Simulation summary

According to PET-OMAD-S (machine-learned potential), orthorhombic W<sub>2</sub>MoSi<sub>6</sub> (C222, orthorhombic) (+1% isotropic strain within the (001) plane) has a lowest zone-center optical phonon frequency (negative if imaginary) of 143.7 cm^-1.